compound, space group, theory, cell volume per atom [Å³ per atom]
Sr3CdCl8, #166, vdW-DF3-opt2, 28.8